Computed values

fluorinated β-Ga2O3(010) with 2.9 terminal and 8.7 bridging F per nm², surface Ga atom (bonded to 5 O and F; 2.9 Å below the adsorbate-free surface's top heavy atom) beside reacted SiMe3Cl (split into C3H9Si (on F) and Cl (on Ga)), surface coverage 0.73 nm⁻² by PBEsol ΔSCF on r2SCAN+rVV10 geometries (remark: its lab check passed, but had no case like this; the surface is metastable, as it has a lower form; its calibration, in a metal, may not carry over; other products may be lower) → binding energy Eb of the gallium 2p3/2 level with respect to the vacuum level of the surface without adsorbates (calibrated to one measured line) 1124.34 eV
HfZrO4 (hafnium zirconium oxide) (#7), substitutional antimony impurity at the hafnium site (Sb_Hf), total magnetic moment 1 μB for q = 0 and 0 μB for q = -1 by DD-r2SCAN (remark: one charge is never the lowest (negative U); the host also self-traps holes; such values missed their lab check) → vertical emission energy for radiative capture of a hole by the defect in charge state -1 2.14 eV, vertical photoionization energy for hole emission from charge state 0 4.60 eV
the aqueous cleavage of the Ti-O bond of Ti(OH)3-OTi(OH)3 (a cluster model of TiO2) by acid hydrolysis with H3O⁺, 4 further explicit waters, etchant at 1 mol/L, hydrolysis by LC-ωPBE-D3(BJ)/SMD//B3LYP-D4 (remark: this method missed its lab check; the change with temperature is unreliable; the metal has fewer neighbors than in many solids, so may react far more easily than its film; the metal may hold too few waters; ωB97M-V's barriers on metals are below measured ones; forms with a further bridge, which can be much lower, were left out) → log10 of the Eyring rate constant per bond (s⁻¹) at 80 °C and 1 M etchant 6.0, log10 of the Eyring rate constant per bond (s⁻¹) at 160 °C and 1 M etchant 6.7
gaseous GeCl3(Me-amd), name: trichloro(N,N'-dimethylacetamidinato)germane by binary-encounter-Bethe (BEB) theory on G0W0 levels//ωB97X-D3(BJ) (remark: this method missed its lab check) → total electron-impact ionization cross section at the peak 28.7 Å²
O vacancy with 2 N in place of 2 O beside it near the interface of orthorhombic HfO2(100) on amorphous SiO2, 0.3 Å from interface 1, on the orthorhombic HfO2 side by HISS (remark: one site in one model; a metastable level in HSE06; the defect moves or rebonds away from this site; includes a wider rearrangement of the stack; the same calculation in HSE06 missed its lab check) → Et − EV (+2/+1, o-HfO2) 2.29 eV, Et − EV (+1/0, o-HfO2) 2.38 eV, Et − EV (0/-1, o-HfO2) 6.67 eV, Et − EV (-1/-2, o-HfO2) 5.51 eV
GaP (gallium phosphide), substitutional tin impurity at the phosphorus site (Sn_P), charge 0, spin 1/2, about C1 symmetry, nucleus: P with 4 Ga at 2.35 to 2.37 Å, 3.84 Å from the atom with the most spin by PBEsol on HSE06 geometries (remark: the isotropic part lacks core polarization; in a test radical the isotropic part was over 25% off the all-electron value) → isotropic ³¹P hyperfine coupling constant 28.0 MHz, dipolar ³¹P hyperfine coupling T (A∥ = A_iso + 2T) 16.5 MHz
baddeleyite (ZrO2), substitutional niobium impurity at the zirconium site adjacent to a substitutional lanthanum impurity at the zirconium site (Nb_Zr–La_Zr), charge +1, spin 1/2, about C1 symmetry, nucleus: Zr with 7 O at 2.03 to 2.32 Å, 2.23 Å from the atom with the most spin by DFT-HSE06 (remark: a lower, rearranged state exists) → CQ(⁹¹Zr) 26.3 MHz, asymmetry parameter η 0.76, Voronoi spin population of the atom 0.004 electrons, s-orbital spin population in the atom's PAW sphere 0.001 electrons, p-orbital spin population in the atom's PAW sphere 0.002 electrons, atomic d spin population ρd (PAW sphere) 0.001 electrons
Sc(N(CH3)2)3(g) + NH2(g) → Sc(CH3NCH2)(N(CH3)2)2(g) + NH3(g) by PBE0-D3(BJ)//ωB97X-D3(BJ) (remark: the same calculation in ωB97M-V missed its lab check on transition metals' reaction enthalpies) → ΔH of reaction at 298 K -106.4 kJ mol⁻¹
amorphous HfO2 with 6.7 F per nm², Cl atom (bonded to B, and to Hf of the surface; Cl-B 1.97 Å, Cl-surface Hf 2.62 Å) of intact adsorbed BCl3, coverage 0.84 per nm² by PBEsol ΔSCF on r2SCAN+rVV10 geometries (remark: its lab check passed, but had no case like this; one small patch, and a learned potential made the glass; the surface is metastable, as it has a lower form) → binding energy Eb of the chlorine 2p3/2 level with respect to the vacuum level of the surface without adsorbates (calibrated to one measured line) 205.09 eV
thermal ALD of Rh on Rh(211) from Rh(acac)(cod), then N2H4, doses: 10 Pa for 2 s then 100 Pa for 10 s, with 5 s purges, acac: acetylacetonate, cod: 1,5-cyclooctadiene by a mean-field microkinetic model on r2SCAN+rVV10//rev-vdW-DF2 (worse than guessing on published processes) (remark: this model missed its lab check; every site acts as a step edge in the model; the precursor already loosens a ligand as it lands; the model has no sink for the precursor's carbon, so any that stays limits growth; no sign that the precursor is stable; the slab's lower magnetic state isn't used; the window has gaps) → ALD window upper limit (scan range 50–400 °C) 400 °C
Ru(0001) (clean surface), O atom (bonded to H and C, and to Ru of the surface) of intact adsorbed tBuOH, surface coverage 0.99 nm⁻² by r2SCAN ΔSCF on r2SCAN+rVV10 geometries (remark: not checked against measurements) → core-level O 1s binding-energy shift (relative to O bonded to H and C in gaseous tBuOH, after adding the adsorbate-free surface's work function) -0.48 eV, initial-state part of the O 1s shift (relative to O bonded to H and C in gaseous tBuOH, after adding the adsorbate-free surface's work function) 2.59 eV, final-state (screening) part of the O 1s shift (relative to O bonded to H and C in gaseous tBuOH, after adding the adsorbate-free surface's work function) -3.07 eV
polar o-Hf0.5Zr0.5O2 with 12.5% of the cations replaced by Eu and 3.12% of the O sites left vacant as compensation, zero external stress, single Hf14Zr14Eu4O62 SQS cell, concerted ferroelectric switching by O migration across the cation layers via Pbcm by DFT-r2SCAN (remark: the same calculation in r2SCAN+rVV10 missed its lab check; real films switch at far lower fields) → intrinsic Ec from the steepest slope of the path (forward) 21.2 MV/cm, intrinsic coercive field from max. dE/dP along the path, backward switching 30.5 MV/cm
TiN (titanium nitride) (#225), vacancy-mediated migration of bismuth, replacing nitrogen, with a nitrogen-site vacancy as its partner by optB86b-vdW on r2SCAN geometries (remark: the same calculation in r2SCAN missed its lab check) → diffusion activation energy at constant vacancy concentration 2.66 eV
hexagonal La2O3, substitutional manganese impurity at the lanthanum site (Mn_La), charge +1, spin 3/2, about Cs symmetry, nucleus: Mn with 4 O at 1.76 to 1.83 Å, part of the defect and with the most spin by r2SCAN on HSE06 geometries (remark: not checked against measurements; this charge is never the stable one) → manganese-55 quadrupolar coupling constant 69.7 MHz
ScAl7N8 (scandium aluminum nitride) (#8), substitutional palladium impurity at the scandium site (Pd_Sc), ordered alloy by DD-RSH-CAM (remark: less sure for a partly filled d or f shell) → (1+/2+) charge transition level above the VBM 0.87 eV, (1+/2+) charge transition level below the CBM 5.13 eV, (0/1+) charge transition level above the VBM 1.67 eV, (0/1+) charge transition level below the CBM 4.34 eV, (1−/0) charge transition level above the VBM 3.17 eV, (1−/0) charge transition level below the CBM 2.83 eV
the reaction SiBrCH3* → SiCH3* + Br* on Si-terminated HfSi(210) (axes b < c < a) by harmonic transition-state theory on rev-vdW-DF2 (remark: this method missed its lab check on barriers; only an estimate, as no saddle converged) → log10(kf/s⁻¹) at 200 °C 12.0, log10(kf/s⁻¹) at 300 °C 12.1, log10(kf/s⁻¹) at 400 °C 12.2, log10 of the reverse reaction rate per site in s⁻¹ at unit coverages and 300 °C 12.4
unpassivated clean AlSb(110) surface, reaction H2S(g) → SH* + H* (dissociative adsorption; SH goes to the Al atom and H to the Sb atom) at two bonded surface atoms (bare Al and bare Sb), periodic surface cell, 1.61 nm² by transition-state theory on ωB97M-V//r2SCAN+rVV10 (remark: r2SCAN+rVV10 missed its lab check on barriers) → lg(r/s⁻¹) per free surface site, gas → TS, 1 Torr, 400 °C 1.0, lg(r/s⁻¹) per free surface site, gas → TS, 1 Torr, 550 °C 1.3, lg(r/s⁻¹) per free surface site, gas → TS, 1 Torr, 700 °C 1.6, log10 k (s⁻¹) for barrier crossing from the adsorbed state, 400 °C 5.3, log10 k (s⁻¹) for barrier crossing from the adsorbed state, 550 °C 6.7, log10 k (s⁻¹) for barrier crossing from the adsorbed state, 700 °C 7.7
N on O's site near the interface of amorphous Al2O3 on amorphous InGa3Zn2O8, 0.7 Å into the amorphous Al2O3 from interface 1, at a site bonded to 3 Al by DFT-HSE06 (remark: one site in one model; a metastable level; a lower electronic state wasn't relaxed; includes a wider rearrangement of the stack; not converged with the cell's size; an unsure charge correction; its depth differs with its charge; this method missed its lab check; includes rebonding) → ΔQ between the relaxed geometries of charge states +4 and +3 25.1 amu^½ Å
the transition state in the aqueous cleavage of the Si-O bond of Si(GeH3)3-OH (a cluster model of SiGe) by H3PO4, 3 further explicit waters, etchant at 1 mol/L, direct path with no adduct; at this point: Si-O forms, Si-O breaks and H transfer by ωB97M-V/SMD//B3LYP-D4 → Si–O(leaving group) Wiberg bond index 0.50, IAO atomic charge at the Si centre 0.57 e, IAO partial charge of the leaving oxygen atom -0.80 e, WBI of the forming Si–O bond 0.23
MgAl2O4 spinel (#227), substitutional nickel impurity at the aluminum site (Ni_Al) by DD-RSH-CAM (remark: this method missed its lab check on levels) → E_ZPL (electron capture, initial charge 0) 5.88 eV, lattice relaxation energy for electron capture by the 0 charge state 1.24 eV, average phonon energy ⟨ħω⟩ for electron trapping at a defect of charge 0 85 meV, lower bound on the electron–phonon coupling strength (Huang–Rhys S) for electron capture at defect charge 0 14.7, classical barrier for nonradiative electron capture in the 0 charge state 4.32 eV, emission peak energy for radiative electron capture in charge state 0 4.64 eV
the reaction Al(CH3CH(CH2)CH3)2Cl* → Al(CH3CH(CH2)CH3)2* + Cl* on Al/Cu-terminated η2-CuAl(001) (axes b < c < a) by harmonic transition-state theory on RPBE//rev-vdW-DF2 → log10(kf/s⁻¹) at 200 °C 9.0, log10(kf/s⁻¹) at 300 °C 9.7, log10(kf/s⁻¹) at 400 °C 10.3, log10 of the reverse reaction rate per site in s⁻¹ at unit coverages and 300 °C 9.8, log10 of the reactive sticking coefficient at 300 °C -6.4
bare Ge(100), with buckled dimers (p(2×2)), reaction SiCl3* → SiCl2* + Cl* (further dissociation; following Si2Cl6 → SiCl3* + SiCl3*; the grafted Si is bonded to one Ge of the surface; SiCl3 = trichlorosilyl), 1.28 nm² cell by transition-state theory on r2SCAN+rVV10 (remark: not checked against measurements; the saddle may be that of another motion) → log10 of the rate constant in s⁻¹ at 100 °C -1.8, log10 of the rate constant in s⁻¹ at 200 °C 1.5, log10 of the rate constant in s⁻¹ at 300 °C 3.5, log10 of the rate constant in s⁻¹ at 400 °C 5.0
SiHBr3* → SiBr3* + H* on the Mo/Si-terminated (110) surface of tetragonal MoSi2 by harmonic transition-state theory on rev-vdW-DF2 (remark: this method missed its lab check on barriers; it probably has a faster way to split; the saddle is mainly another motion than the bond's breaking) → log10(kf/s⁻¹) at 200 °C 9.6, log10(kf/s⁻¹) at 300 °C 10.1, log10(kf/s⁻¹) at 400 °C 10.4, log10 of the reverse reaction rate per site in s⁻¹ at unit coverages and 300 °C 8.7, log10 of the reactive sticking coefficient at 300 °C 0.0
Ga_Al near the Al2O3/GaN(0001) interface, interface 2, GaN (000-1) (N face)/amorphous Al2O3, d = 4.9 Å into the Al2O3, site bonded to 5 O atoms by DFT-HSE06 (remark: one site in one model) → total spin magnetic moment (q = -2) 0.00 μB, shortest bond distance from the Ga atom, to a neighbouring O, charge state -2 1.901 angstrom, IAO charge of the Ga atom, charge state -2 0.60 e
reactant complex (RC) of the protolysis AlH(CH3)(NH2)(g) + NH3(g) → AlH(NH2)2(g) + CH4(g), S = 0 by ωB97M-V//ωB97X-D3(BJ) (remark: not checked against measurements) → H_rel (298 K, separated reactants as zero) -85.9 kJ mol⁻¹
α-cristobalite SiO2(101) with 4.9 single silanols per nm², band of the Hf-O stretch of O bonded to C and Hf (mixed with the skeletal bend at O bonded to C and Hf; one mode per cell) at the reacting site after the step O-HfCl3* + glycol → O-HfCl2(OCH2CH2OH)* + HCl (earlier: HfCl4 binds at O-H and loses Cl as HCl), 1.6 nm² cell by r2SCAN+rVV10 (remark: such values missed their lab check in r2SCAN+rVV10; the product may have lower forms) → ν̃_harm 536 cm-1, harmonic freq. (deuterated, H → D) 512 cm-1
Sn-doped tetragonal ZrO2 (P42/nmc) with 6.25% of the cation sites substituted, epitaxially strained to the (111) plane of the polar phase at -2% biaxial strain, in its own lowest-energy orientation, single Zr30Sn2O64 SQS by DFT-PBEsol (remark: the same calculation in r2SCAN+rVV10 missed its lab check; the tetragonal cell is distorted, and is tetragonal only on average; functionals disagree widely) → average clamped static dielectric constant 21.8, strain-clamped static relative permittivity normal to the film, c axis at about 55° to the normal 18.3, minimum principal static dielectric constant (clamped, constant strain) 15.3, intermediate principal static dielectric constant at constant strain 18.7, largest principal static relative permittivity ε^S 31.4
single Ca atom on freestanding InSe monolayer with one Se vacancy in the top Se layer by HSE06+rVV10 on r2SCAN+rVV10 geometries (remark: not checked against measurements; from below, a trap on the path costs more to leave; leaving the opening costs more) → out-of-plane diffusion barrier across the sheet from the top side, from the landing site 1.24 eV, Ea for penetration of the sheet from below, from the landing site 1.55 eV
a-InZnO (In:Zn = 1:5), O atom (neighbours Zn at 2.02 Å (which has 4 O), Zn at 2.03 Å (4 O), Zn at 2.11 Å (4 O), In at 2.23 Å (5 O)), pristine, quenched model 3, 1 eV broadening, energies calibrated against the measured ZnO peak by r2SCAN with a full core hole (remark: such values missed their lab check; a learned potential made the glass) → E_onset (O K-edge, σ = 0.25 Mb) 531.57 eV, intensity-weighted mean energy of the O K-edge absorption (528–548 eV) 538.29 eV, location of the 1st of 3 maxima in the O K-edge absorption cross-section 534.2 eV, O K-edge absorption peak energy (2nd of 3 peaks) 538.2 eV, position of the 3rd of 3 oxygen K-edge X-ray absorption peaks 546.7 eV
amorphous In-Ga-Zn oxide (In:Ga:Zn = 2:3:1), O atom (of a hydroxyl; neighbours Ga at 2.18 Å (which has 5 O), In at 2.21 Å (6 O), In at 2.45 Å (4 O); H at 0.971 Å; 0.97 Å from the defect) at interstitial H (charge -1; as a hydroxyl; nearest metals Ga at 2.5 Å, In at 2.7 Å, Ga at 2.9 Å, In at 2.9 Å and Ga at 3.1 Å) by HSE06 ΔSCF on r2SCAN geometries (remark: a learned potential made the glass; metals trap two of the electrons, and in HSE06 such forms are almost never as stable as charge +1; without the cell's charged background, about 0.2 eV higher per unit of positive charge) → oxygen 1s core-level binding energy minus its mean value in the film without defects 0.71 eV
gas-phase ligand-exchange reaction ScBr3 + SiH2I2 → ScBr2I + SiH2BrI by ωB97M-V//ωB97X-D3(BJ) (remark: not checked against measurements) → ΔH of reaction at 298 K 2.5 kJ mol⁻¹, reaction free energy ΔG at 100 °C and 1 bar -2.8 kJ mol⁻¹, reaction free energy ΔG at 200 °C and 1 bar -4.2 kJ mol⁻¹, reaction free energy ΔG at 300 °C and 1 bar -5.6 kJ mol⁻¹, reaction free energy ΔG at 400 °C and 1 bar -7.1 kJ mol⁻¹
CoH(PF3)4 adsorbed on Co/Si-terminated CoSi(100) precovered with 2.6 N(CH3)2 per nm², 1.56 nm² cell by r2SCAN+rVV10//rev-vdW-DF2 (remark: the same calculation in rev-vdW-DF2 missed its lab check on clean surfaces; it may split as it lands; the slab's lower magnetic state isn't used) → binding energy to the surface (negative if bound) -0.62 eV, adsorption energy relative to that on the clean surface (positive = destabilized) 0.21 eV